Q: What does SCAN+rVV10 give for Sn₃SiSeO₇ in C2, No. 5 (remark: doubtful: it includes the strain energy of another functional's geometry)?
A: The energy of mixing from Sn3SiO8 and Sn3SiSe8 in the C222 structure is 175.9 meV/atom.

Task: estimate the HSE06 result for Sn3SiSe5O3 in C2 (remark: doubtful: it includes the strain energy of another functional's geometry).
Answer: energy of mixing from Sn3SiO8 and Sn3SiSe8 in the C222 structure 306.8 meV/atom